Calculated properties

LAK on r2SCAN geometries predicts that an H atom (of a hydroxyl; nearest O at 0.970 and 2.47 Å; its O has Ga at 2.07 Å (which has 5 O), Zn at 2.15 Å (4 O), In at 2.46 Å (5 O)) at interstitial H (charge -1; as a hydroxyl; nearest metals Ga at 2.4 Å, Zn at 2.6 Å, In at 2.8 Å, Zn at 3.3 Å and Zn at 3.4 Å) in a-InGaZnO4 (low density, 4.75 g/cc) (remark: such values missed their lab check, which had only other elements; a learned potential made the glass; metals trap two of the electrons, and in HSE06 such forms are almost never as stable as charge +1; includes a lasting rearrangement of the glass) has an electric quadrupole coupling constant C_Q of the ²H nucleus of 0.292 MHz and an electric-field-gradient (EFG) asymmetry η of 0.03.